Simulation summary

| compound | symmetry | theory | remark | result |
|---|---|---|---|---|
| Rb2U(PO4)2 | P-3 | r2SCAN+U | - | mean Bader basin volume (Rb) 27.0 Å³; mean Bader basin volume (U) 17.5 Å³; mean Bader basin volume (P) 2.8 Å³; mean Bader basin volume (O) 17.8 Å³ |
| MnBPO | Pmc2₁ | DFT (r2SCAN) | - | quadrupole coupling size (O) 5.63 MHz; highest NQR line (O) 1.51 MHz |
| TaNb₂Sn | P4/mmm | DFT (r2SCAN) | - | nearest neighbours (Ta–Nb) 2.88 Å; nearest neighbours (Nb–Sn) 2.94 Å |
| Ti₆Ga₂C | P-62m | DFT (r2SCAN) | - | field gradient Vzz (Ga) 9.95 ×10²¹ V/m²; field gradient's asymmetry (Ga) 0.02; quadrupole coupling size (Ga) 41.1 MHz; highest NQR line (Ga) 20.6 MHz; field gradient Vzz (C) -1.57 ×10²¹ V/m²; field gradient's asymmetry (C) 0.01 |
| Sc3Hf5P8 | R-3m | DFT (r2SCAN) | - | wavelength (dip in reflectance) 630 nm; reflectance (dip in reflectance) 31 % |
| Pd₃Au₂Zn | Cmmm | DFT (r2SCAN) | - | mean Bader charge (Pd) -0.08 e; mean Bader charge (Au) -0.16 e; mean Bader charge (Zn) 0.57 e |
| CaYIrAg | P4mm | DFT (r2SCAN) | - | absorption of a small sphere in water (400 to 700 nm) 30 μm²/μm³; absorption of a small sphere in water (700 to 1350 nm) 6.1 μm²/μm³ |
| TiNi₁₂Al₃ | P4/mmm | DFT (r2SCAN) | - | electrons per atom (filled shells, Ti 3d) 3.0; band centre from the Fermi level (filled shells, Ti 3d) -2.77 eV; electrons per atom (filled shells, Ni 3d) 8.9; band centre from the Fermi level (filled shells, Ni 3d) -2.09 eV; electrons per atom (filled shells, Al 3p) 2.4; band centre from the Fermi level (filled shells, Al 3p) -4.36 eV |
| Cs3Cu2O4 | Cmcm | DFT (r2SCAN) | - | distance to the next valence band of its spin 0.66 eV |
| Ba₂Pd₄GeBi₃ | P-4m2 | r2SCAN+rVV10 | - | colour CIELAB (L*) 73; colour CIELAB (a*) 12; colour CIELAB (b*) 20; colour CIELAB (C*) 23 |
| Ca₂SnI₆ | P-31m | r2SCAN+rVV10 | - | electrons per atom (filled shells, Sn 5s) 2.0; band centre from the valence band top (filled shells, Sn 5s) -5.35 eV; electrons per atom (filled shells, Sn 5p) 1.7; electrons per atom (filled shells, I 5p) 5.5; band centre from the valence band top (filled shells, I 5p) -2.06 eV |
| CaScH5 | C2/c | r2SCAN shifted to the HSE06 gap | - | refractive index at 589 nm (along a) 2.15; refractive index at 589 nm (along b) 2.17; refractive index at 589 nm (along c) 2.23 |
| TmPt2Si2 | I4/mmm | DFT (r2SCAN) | - | colour CIELAB (L*) 76; colour CIELAB (a*) -1; colour CIELAB (b*) 5; colour CIELAB (C*) 5 |
| NH4I3 | Pnma | r2SCAN+rVV10 | - | distance to the next valence band 0.00 eV |
| SrSn(AsO₄)₂ | C2/m | DFT (r2SCAN) | - | elastic constant (C11) 83.2 GPa; elastic constant (C12) 41.9 GPa; elastic constant (C13) 27.5 GPa; elastic constant (C22) 197 GPa; elastic constant (C23) 55.3 GPa; elastic constant (C33) 112 GPa |
| La₃Rh₂ | P-3m1 | DFT (r2SCAN) | - | mean interband ε2 from 800 to 2500 nm 28 |
| HfAgAu₄ | C2/m | DFT (r2SCAN) | - | elastic constant (C44) 42.7 GPa; elastic constant (C55) 4.8 GPa; elastic constant (C66) 54.6 GPa; elastic constant (C15) 3.7 GPa; elastic constant (C25) -4.7 GPa; elastic constant (C35) -17.3 GPa |
| LaFe₄B₄ | P4₂/n | DFT (r2SCAN) | - | largest spin moment within a sphere 1.87 μB; best other order less best altermagnet -88 meV per magnetic atom |
| CsTmSnCl6 | P312 | r2SCAN+rVV10 | - | electron density of states mass 2.4 m_e; effective density of conduction states at 300 K 9.5e+19 per cm³; distance to the next conduction band 0.13 eV; hole mass 11 m_e; hole density of states mass 11 m_e; effective density of valence states at 300 K 9.2e+20 per cm³ |
| CrMnPt2 | Pmmm | DFT (r2SCAN) | - | bulk modulus 187 GPa |
| Sr2Pd2Cu | C2/c | DFT (r2SCAN) | - | volume 23.1 Å³/atom |
| LaYAg2As4 | P4mm | DFT (r2SCAN) | - | permittivity at 633 nm (ε1) 6.2; permittivity at 633 nm (ε2) 12 |
| BaLaAgS₃ | Cmcm | r2SCAN+rVV10 | - | formation energy -1.95 eV/atom |
| ThTl3 | Pm-3m | DFT (r2SCAN) | - | colour CIELAB (L*) 86; colour CIELAB (a*) -3; colour CIELAB (b*) 12; colour CIELAB (C*) 12 |
| AgNp₂I₈ | C2/m | r2SCAN+rVV10 | - | mean Bader charge (Ag) 0.42 e; mean Bader charge (Np) 1.82 e; mean Bader charge (I) -0.51 e |
| SrPtIn₄ | Pmma | DFT (r2SCAN) | - | reflectance (450 nm) 66 %; reflectance (550 nm) 67 %; reflectance (633 nm) 67 %; reflectance (650 nm) 67 % |
| MgReF₆ | R-3 | DFT (r2SCAN) | - | electron effective mass 42.00 m_e |
| Cu₂FeF₉ | P-3m1 | r2SCAN+U shifted to the HSE06 gap | - | onset of direct absorption at 1 per μm 3.14 eV; theoretical onset above band gap 0.05 eV; onset of direct absorption at 10 per μm 3.33 eV; direct absorption at 589 nm 0.00 per μm; efficiency of an ideal solar cell 0.5 μm thick by direct absorption 3.2 % |
| Ag₈BiSe₆ | R-3 | DFT (r2SCAN) | - | plasma frequency 1.36 eV; rms Fermi velocity 1.52 ×10⁵ m/s; resistivity times mean free path 42.5 ×10⁻¹⁶ Ω m²; lowest plasma frequency 1.07 eV; highest plasma frequency 1.49 eV; resistivity times mean free path along best axis 36.1 ×10⁻¹⁶ Ω m² |
| W₂MoTe₆ | P3m1 | r2SCAN shifted to the HSE06 gap + spin-orbit coupling | - | theoretical onset above band gap 0.16 eV; onset of direct absorption at 10 per μm 1.70 eV; direct absorption at 589 nm 27 per μm; efficiency of an ideal solar cell 0.5 μm thick by direct absorption 27.7 % |
| C6H7ClN2O2 | P-1 | r2SCAN+rVV10 | - | hole mass (at 13° from [101]) 2.0 m_e; hole mass (at 5° from [110]) 5.2 m_e; hole mass (at 5° from [1−1−1]) 29 m_e |
| Sc₂Au₄ZnSn | R-3m | DFT (r2SCAN) | metallic, and in good metals electrons carry most of the heat | bulk over shear modulus 5.71; longitudinal sound speed 3.43 km/s; transverse sound speed 1.29 km/s; mean sound speed 1.47 km/s; Debye temperature 165 K; minimum lattice thermal conductivity 0.48 W/(m K) |